Simulation summary

compound  method  remark  result
amorphous La50Ta19Hf17Bi14 oxide  r²SCAN+rVV10  a learned potential made the glass  density 7.530 g/cm^3; E 82.9 GPa; average cation coordination number 6.39; mean bond length 2.314 Å; per-atom formation energy -3.33 eV per atom
amorphous Sb44Ge17S39  r²SCAN+rVV10  a learned potential made the glass  density 4.612 g/cm^3; E 27.9 GPa; average coordination number 2.82; mean bond length 2.573 Å; per-atom formation energy -0.0831 eV per atom
a-Ge–Sb–Te–Se (10 at.% Ge, 28 at.% Sb, 5 at.% Te and 57 at.% Se)  r²SCAN+rVV10  a learned potential made the glass  density 4.944 g/cm^3; E 16.5 GPa; average coordination number 2.58; mean bond length 2.576 Å; per-atom formation energy -0.183 eV per atom
amorphous Ge35Ga15S50  a learned potential  -  density 3.591 g/cm^3; total atomic number density 41.66 atoms/nm³; average coordination number 3.10
amorphous Ge24As18Se44.1Te13.9  a learned potential  -  density 4.434 g/cm^3; total atomic number density 31.98 atoms/nm³; average coordination number 2.687
Fe–Y–B metallic glass (65 at.% Fe, 20 at.% Y and 15 at.% B)  r2SCAN meta-GGA  a learned potential made the glass  density 6.270 g/cm^3; mean bond length 2.695 Å; per-atom formation energy 0.0494 eV per atom
Co–W–Ta–B metallic glass (59 at.% Co, 14 at.% W, 6 at.% Ta and 21 at.% B)  r2SCAN meta-GGA  a learned potential made the glass  density 11.37 g/cm^3; average coordination number 11.8; mean bond length 2.470 Å; per-atom formation energy 0.0577 eV per atom
a-In0.59Ge0.21Hf0.14Sn0.06Ox  r²SCAN+rVV10  a learned potential made the glass  density 6.694 g/cm^3; E 105 GPa; average cation coordination number 5.44; mean bond length 2.075 Å; per-atom formation energy -2.06 eV per atom
a-Al0.5La0.18Si0.18Ta0.14Ox  a learned potential  -  density 4.367 g/cm^3; total atomic number density 74.37 atoms/nm³; average cation coordination number 4.995
amorphous Zn67W20In13 oxide  r²SCAN+rVV10  a learned potential made the glass  density 6.319 g/cm^3; E 79.7 GPa; average cation coordination number 4.63; mean bond length 1.983 Å; per-atom formation energy -1.82 eV per atom
a-Si0.56Y0.3Al0.14Ox  r²SCAN+rVV10  a learned potential made the glass  density 3.406 g/cm^3; E 97.3 GPa; average cation coordination number 4.79; mean bond length 1.934 Å; per-atom formation energy -3.27 eV per atom
amorphous Pb50Bi43Nb7 oxide  r²SCAN+rVV10  a learned potential made the glass  density 8.119 g/cm^3; E 33.3 GPa; average cation coordination number 4.44; mean bond length 2.253 Å; per-atom formation energy -1.41 eV per atom
amorphous As12Ge5Te83  r²SCAN+rVV10  a learned potential made the glass  density 5.603 g/cm^3; E 19.3 GPa; average coordination number 2.43; mean bond length 2.766 Å; per-atom formation energy 0.114 eV per atom
amorphous Ta58Bi25Zn9Al8 oxide  r²SCAN+rVV10  a learned potential made the glass  density 7.739 g/cm^3; E 89.8 GPa; average cation coordination number 5.58; mean bond length 2.064 Å; per-atom formation energy -2.63 eV per atom
Fe–Mo–B–C metallic glass (56 at.% Fe, 8 at.% Mo, 27 at.% B and 9 at.% C)  r2SCAN meta-GGA  a learned potential made the glass  density 7.257 g/cm^3; average coordination number 11.4; mean bond length 2.401 Å; per-atom formation energy 0.0602 eV per atom
a-Al0.57Y0.36Si0.07Ox  a learned potential  -  density 3.819 g/cm^3; total atomic number density 78.88 atoms/nm³; average cation coordination number 5.106